| formula | symmetry | system | functional | remark | result |
|---|---|---|---|---|---|
| monoclinic HfO2 | P21/c | F on O's site next to Sr on Hf's site, charge 0, spin 1/2, on the O site with 3 Hf at a mean 2.08 Å, about C1 symmetry, nucleus: Hf with 7 O at 1.97 to 2.32 Å, 2.1 Å from the atom with the most spin | HSE06 | this charge is never the stable one | net spin on the atom (in its Voronoi cell) -0.013 electrons; net s spin on the atom (in its PAW sphere) -0.001 electrons; net d spin on the atom (in its PAW sphere) -0.012 electrons |
| HfSiO4 | I41/amd | vanadium (V, which isn't a vacancy) on Hf's site, charge -1, spin 1, about Cs symmetry, nucleus: Si with 4 O at 1.62 to 1.63 Å, 2.85 Å from the atom with the most spin | DD-PBE0 on HSE06 geometries | - | net spin on the atom (in its Voronoi cell) 0.000 electrons |